gaseous MoI3; r²SCAN-D4//PBE0-D3(BJ); energy of the broken-symmetry doublet relative to the quartet: 53.1 kJ/mol